First-principles data

[MACE-MPA-0 (machine-learned potential)] double perovskite LiLa₂RuO₆, +1.5% uniaxial strain along [010] (remark: not the ground state): total energy per atom referenced to zero strain = 0.594 meV atom⁻¹, σ (uniaxial, tension positive) = 1.009 GPa
[Stillinger-Weber (force field)] Zn5SSe3Te in Imm2, -1.6% biaxial strain in the (001) plane: total energy per atom referenced to zero strain = 4.393 meV atom⁻¹, mean in-plane stress (negative in compression) = -1.869 GPa
[PET-OMat-S (machine-learned potential)] Hf₄ZrC₂N₃ in Imm2, +1.5% biaxial strain in the (001) plane: total energy per atom referenced to zero strain = 8.242 meV atom⁻¹, mean in-plane stress (negative in compression) = 7.140 GPa
[PET-MAD-S 1.6+D3(BJ) (machine-learned potential)] alpha-aluminum phosphate, +2% biaxial strain in the (0001) plane, other dimensions held: total energy per atom referenced to zero strain = 2.386 meV atom⁻¹, mean in-plane stress (negative in compression) = 1.479 GPa
[PBEsol] Pb₂MgS₂Se in P3̄m1, +1% biaxial strain in the (0001) plane: total energy per atom referenced to zero strain = 1.187 meV atom⁻¹, mean in-plane stress (negative in compression) = 0.876 GPa
[PBEsol] PbGe₃Se₄ in Cm, +2% biaxial strain in the (010) plane, other dimensions held: total energy per atom referenced to zero strain = 5.690 meV atom⁻¹, mean in-plane stress (negative in compression) = 1.892 GPa
[PBE] sodium beryllium sulfide Na₂Be₃S₄ in P6̄m2, +2.4% biaxial strain in the (0001) plane: total energy per atom referenced to zero strain = 11.45 meV atom⁻¹, mean in-plane stress (negative in compression) = 3.571 GPa
[PBE] strontium zirconium titanium oxide Sr₃ZrTi₂O₉ in P4/mmm, +1.6% biaxial strain in the (001) plane: total energy per atom referenced to zero strain = 6.789 meV atom⁻¹, mean in-plane stress (negative in compression) = 5.147 GPa
[PBEsol] cadmium telluride (CdTe) in P6₄22, +2% uniaxial strain along [0001], other dimensions held: total energy per atom referenced to zero strain = 2.556 meV atom⁻¹, σ (uniaxial, tension positive) = 1.342 GPa
[PET-OMAD-S (machine-learned potential)] silver lanthanum tungstate (LaAgW₂O₈) in C2/m, -2% biaxial strain in the (001) plane: total energy per atom referenced to zero strain = 3.023 meV atom⁻¹, mean in-plane stress (negative in compression) = -1.524 GPa
[GFN1-xTB (tight binding)] SnSiGe2 in P3m1, +3% uniaxial strain along [11-20]: total energy per atom referenced to zero strain = 3.965 meV atom⁻¹, σ (uniaxial, tension positive) = 1.621 GPa
[SevenNet-0 (machine-learned potential)] indium gallium aluminum oxide InGa₂AlO₆ in R3, -0.75% uniaxial strain along [1-100]: total energy per atom referenced to zero strain = 0.413 meV atom⁻¹, σ (uniaxial, tension positive) = -1.680 GPa
[vdW-DF-C09] potassium lanthanum titanium oxide KLaTi₂O₆ in Amm2, +2% biaxial strain in the (001) plane: total energy per atom referenced to zero strain = 11.35 meV atom⁻¹, mean in-plane stress (negative in compression) = 7.377 GPa
[CHGNet 0.3.0 (machine-learned potential)] antifluorite potassium hexabromorhenate in Fm3̄m, +2.4% biaxial strain in the (001) plane, other dimensions held (remark: not the ground state): total energy per atom referenced to zero strain = 1.848 meV atom⁻¹, mean in-plane stress (negative in compression) = 0.358 GPa
[CHGNet 0.3.0 (machine-learned potential)] tantalum titanium nitride TaTiN₂ in P4/mmm, +2.4% biaxial strain in the (001) plane: total energy per atom referenced to zero strain = 9.283 meV atom⁻¹, mean in-plane stress (negative in compression) = 6.372 GPa
[PBE] Nb2AsP in Imm2, +1.5% uniaxial strain along [001]: total energy per atom referenced to zero strain = 2.161 meV atom⁻¹, σ (uniaxial, tension positive) = 2.525 GPa
[PET-MAD-S 1.6+D3(BJ) (machine-learned potential)] WCrS₂Se₂ in P3m1, -3% biaxial strain in the (0001) plane: total energy per atom referenced to zero strain = 26.73 meV atom⁻¹, mean in-plane stress (negative in compression) = -8.028 GPa
[rigid-ion Morse (force field)] MgZn3O4 in P3m1, +3% uniaxial strain along [0001]: total energy per atom referenced to zero strain = 3.199 meV atom⁻¹, σ (uniaxial, tension positive) = 3.162 GPa
[PBEsol] zircon (ZrSiO₄), +0.75% uniaxial strain along [001]: total energy per atom referenced to zero strain = 0.645 meV atom⁻¹, σ (uniaxial, tension positive) = 2.698 GPa
[PBE] Sn₃GeSi₂N₈ in Pm, -2% biaxial strain in the (001) plane: total energy per atom referenced to zero strain = 8.495 meV atom⁻¹, mean in-plane stress (negative in compression) = -4.834 GPa
[vdW-DF] barium lead zirconium oxide BaPbZr₂O₆ in Pmm2, -1.5% uniaxial strain along [001]: total energy per atom referenced to zero strain = 1.977 meV atom⁻¹, σ (uniaxial, tension positive) = -2.681 GPa
[CHGNet 0.3.0 (machine-learned potential)] tantalum tin sulfide TaSnS₄, freestanding sheet, -1.5% uniaxial strain in its plane, at right angles to a shortest lattice vector: total energy per atom referenced to zero strain = 0.782 meV atom⁻¹, 2D uniaxial stress σ (positive in tension) = -0.375 N/m
[PET-OMat-S (machine-learned potential)] chromium sulfide bromide (CrSBr), freestanding sheet, -1.2% uniaxial strain in its plane, at right angles to a shortest lattice vector: total energy per atom referenced to zero strain = 1.308 meV atom⁻¹, 2D uniaxial stress σ (positive in tension) = -1.271 N/m
[PET-OMat-S (machine-learned potential)] MnB2 in P6/mmm, +2.25% biaxial strain in the (0001) plane, other dimensions held: total energy per atom referenced to zero strain = 18.66 meV atom⁻¹, mean in-plane stress (negative in compression) = 16.98 GPa
[PET-OMat-S (machine-learned potential)] La3FeAl2O9 in P4/mmm, +1% uniaxial strain along [001]: total energy per atom referenced to zero strain = 0.791 meV atom⁻¹, σ (uniaxial, tension positive) = 2.324 GPa
[r²SCAN] tin disulfide (SnS₂) in Fd3̄m, +2% uniaxial strain along [110]: total energy per atom referenced to zero strain = 2.123 meV atom⁻¹, σ (uniaxial, tension positive) = 1.409 GPa
[r²SCAN] KNaH₂S₂ in Pm, -1.5% biaxial strain in the (001) plane: total energy per atom referenced to zero strain = 1.124 meV atom⁻¹, mean in-plane stress (negative in compression) = -0.628 GPa
[PBEsol] Ge₂HfN₄ in Cc, +1.5% biaxial strain in the (100) plane: total energy per atom referenced to zero strain = 6.040 meV atom⁻¹, mean in-plane stress (negative in compression) = 5.441 GPa
[PET-OMAD-S (machine-learned potential)] intermetallic Nb₆InPb in Pm3̄, -1.5% biaxial strain in the (001) plane: total energy per atom referenced to zero strain = 6.071 meV atom⁻¹, mean in-plane stress (negative in compression) = -3.603 GPa
[PBEsol] In₅AlP₄As₂ in P3m1, -3% biaxial strain in the (0001) plane: total energy per atom referenced to zero strain = 21.13 meV atom⁻¹, mean in-plane stress (negative in compression) = -4.538 GPa
[SevenNet-0 (machine-learned potential)] barium lead tin oxide BaPbSn₂O₆ in Pmm2, +2% biaxial strain in the (100) plane: total energy per atom referenced to zero strain = 8.678 meV atom⁻¹, mean in-plane stress (negative in compression) = 4.516 GPa
[LDA] beta-tin selenide in Cmcm, -1% uniaxial strain along [100]: total energy per atom referenced to zero strain = 0.547 meV atom⁻¹, σ (uniaxial, tension positive) = -0.691 GPa